First-principles data

r2SCAN+rVV10 gives K2SiAs2 [Ibam] a shear modulus of 11.9 GPa, a Young's modulus E of 30.9 GPa, a Poisson's ratio of 0.30, a ρ of 2.94 g/cm3, a B of 25.3 GPa and a universal anisotropy index (5G_V/G_R + K_V/K_R − 6) of 3.1.
r2SCAN+U gives V5Ba5O14 [C2, #5] a shear modulus of 50.0 GPa, a Young's modulus E of 129 GPa, a Poisson's ratio of 0.29, a ρ of 5.57 g/cm3, a B of 104 GPa and a universal anisotropy index (5G_V/G_R + K_V/K_R − 6) of 0.33.
DFT-r2SCAN predicts that PdIrLaP2 [P4/nmm, #129] has a shear modulus of 71.1 GPa, a Young's modulus E of 185 GPa, a Poisson's ratio of 0.30, a ρ of 9.44 g/cm3, a B of 157 GPa and a universal anisotropy index (5G_V/G_R + K_V/K_R − 6) of 0.04.
r2SCAN+rVV10 gives Cs2SiSe3 [C2/m] a shear modulus of 7.1 GPa, a Young's modulus E of 18.7 GPa, a Poisson's ratio of 0.31, a ρ of 4.06 g/cm3, a B of 15.7 GPa and a universal anisotropy index (5G_V/G_R + K_V/K_R − 6) of 3.4.
DFT-r2SCAN predicts that RhSc3C4 [C2/m, #12] has a shear modulus of 126 GPa, a Young's modulus E of 309 GPa, a Poisson's ratio of 0.23, a ρ of 5.12 g/cm3, a B of 187 GPa and a universal anisotropy index (5G_V/G_R + K_V/K_R − 6) of 0.06.
DFT-r2SCAN gives Sn3In3Ca2 [Pmmm, #47] a shear modulus of 15.2 GPa, a Young's modulus E of 41.0 GPa, a Poisson's ratio of 0.35, a ρ of 6.18 g/cm3, a B of 45.9 GPa and a universal anisotropy index (5G_V/G_R + K_V/K_R − 6) of 0.11.
DFT-r2SCAN predicts that AlCo2Mg2 [Immm, #71] has a shear modulus of 33.6 GPa, a Young's modulus E of 89.0 GPa, a Poisson's ratio of 0.32, a ρ of 4.16 g/cm3, a B of 81.1 GPa and a universal anisotropy index (5G_V/G_R + K_V/K_R − 6) of 1.0.
DFT-r2SCAN gives NdCsP4O12 [P21, #4] a shear modulus of 28.6 GPa, a Young's modulus E of 72.3 GPa, a Poisson's ratio of 0.26, a ρ of 3.42 g/cm3, a B of 50.3 GPa and a universal anisotropy index (5G_V/G_R + K_V/K_R − 6) of 0.24.
DFT-r2SCAN gives NiLaAs2 [Cmcm, #63] a shear modulus of 39.3 GPa, a Young's modulus E of 104 GPa, a Poisson's ratio of 0.32, a ρ of 7.31 g/cm3, a B of 97.5 GPa and a universal anisotropy index (5G_V/G_R + K_V/K_R − 6) of 0.66.
DFT-r2SCAN predicts that Ba2Pb3O8 [C2/m] has a shear modulus of 27.8 GPa, a Young's modulus E of 75.3 GPa, a Poisson's ratio of 0.36, a ρ of 7.37 g/cm3, a B of 85.6 GPa and a universal anisotropy index (5G_V/G_R + K_V/K_R − 6) of 1.0.
DFT-r2SCAN gives Sc2Y3Ge3 [P63/mcm, #193] a shear modulus of 60.8 GPa, a Young's modulus E of 146 GPa, a Poisson's ratio of 0.20, a ρ of 5.19 g/cm3, a B of 79.5 GPa and a universal anisotropy index (5G_V/G_R + K_V/K_R − 6) of 0.11.
DFT-r2SCAN predicts that ordered Sr0.5Ca0.5Ga2O4 [Imm2, #44] has a shear modulus of 42.4 GPa, a Young's modulus E of 110 GPa, a Poisson's ratio of 0.30, a ρ of 4.70 g/cm3, a B of 91.8 GPa and a universal anisotropy index (5G_V/G_R + K_V/K_R − 6) of 0.14.
r2SCAN+U predicts that Ba2CrNbO6 [Fm-3m] has a shear modulus of 110 GPa, a Young's modulus E of 271 GPa, a Poisson's ratio of 0.23, a ρ of 6.54 g/cm3, a B of 170 GPa and a universal anisotropy index (5G_V/G_R + K_V/K_R − 6) of 0.01.
DFT-r2SCAN predicts that Sc3RuGa3Sn2 [P-62m] has a shear modulus of 46.6 GPa, a Young's modulus E of 118 GPa, a Poisson's ratio of 0.27, a ρ of 6.42 g/cm3, a B of 84.2 GPa and a universal anisotropy index (5G_V/G_R + K_V/K_R − 6) of 0.40.
DFT-r2SCAN gives TlAlSiO4 [Pnma] a shear modulus of 34.0 GPa, a Young's modulus E of 86.5 GPa, a Poisson's ratio of 0.27, a ρ of 5.10 g/cm3, a B of 50.8 GPa and a universal anisotropy index (5G_V/G_R + K_V/K_R − 6) of 1.6.
DFT-r2SCAN predicts that Sn2ZnRh2 [P4/mbm, #127] has a shear modulus of 42.5 GPa, a Young's modulus E of 116 GPa, a Poisson's ratio of 0.37, a ρ of 9.70 g/cm3, a B of 144 GPa and a universal anisotropy index (5G_V/G_R + K_V/K_R − 6) of 1.4.
r2SCAN+U gives IrPdMnO6 [P-31c, #163] a shear modulus of 59.6 GPa, a Young's modulus E of 151 GPa, a Poisson's ratio of 0.27, a ρ of 7.65 g/cm3, a B of 99.3 GPa and a universal anisotropy index (5G_V/G_R + K_V/K_R − 6) of 1.4.
DFT-r2SCAN gives Tl3AsO4 [P63, #173] a shear modulus of 8.8 GPa, a Young's modulus E of 20.8 GPa, a Poisson's ratio of 0.18, a ρ of 7.26 g/cm3, a B of 9.7 GPa and a universal anisotropy index (5G_V/G_R + K_V/K_R − 6) of 1.1.
DFT-r2SCAN predicts that AuAg4 [C2/m, #12] has a shear modulus of 30.5 GPa, a Young's modulus E of 83.8 GPa, a Poisson's ratio of 0.38, a ρ of 12 g/cm3, a B of 112 GPa and a universal anisotropy index (5G_V/G_R + K_V/K_R − 6) of 1.3.
DFT-r2SCAN gives La3O2F5 [Pnma, #62] a shear modulus of 34.6 GPa, a Young's modulus E of 87.3 GPa, a Poisson's ratio of 0.26, a ρ of 5.85 g/cm3, a B of 59.4 GPa and a universal anisotropy index (5G_V/G_R + K_V/K_R − 6) of 0.39.
DFT-r2SCAN gives Ti2Fe3Ga [P63/mmc] a shear modulus of 84.9 GPa, a Young's modulus E of 212 GPa, a Poisson's ratio of 0.25, a ρ of 6.84 g/cm3, a B of 141 GPa and a universal anisotropy index (5G_V/G_R + K_V/K_R − 6) of 0.65.
DFT-r2SCAN predicts that Na2B2S5 [Pnma] has a shear modulus of 7.5 GPa, a Young's modulus E of 19.5 GPa, a Poisson's ratio of 0.30, a ρ of 1.95 g/cm3, a B of 15.9 GPa and a universal anisotropy index (5G_V/G_R + K_V/K_R − 6) of 3.2.
DFT-r2SCAN gives CuPtLa2Ge4 [Amm2, #38] a shear modulus of 48.7 GPa, a Young's modulus E of 125 GPa, a Poisson's ratio of 0.28, a ρ of 8.30 g/cm3, a B of 95.8 GPa and a universal anisotropy index (5G_V/G_R + K_V/K_R − 6) of 0.15.
DFT-r2SCAN gives Zn3Au4Cu2 [C2/m, #12] a shear modulus of 27.1 GPa, a Young's modulus E of 76.3 GPa, a Poisson's ratio of 0.41, a ρ of 13.7 g/cm3, a B of 138 GPa and a universal anisotropy index (5G_V/G_R + K_V/K_R − 6) of 1.4.